Calculated properties

crystal	symmetry	functional	cell volume per atom [A^3/atom]
La2ZnFeO6	R-3	r2SCAN+U	12.0
TiCu2Au	F-43m	r2SCAN	14.2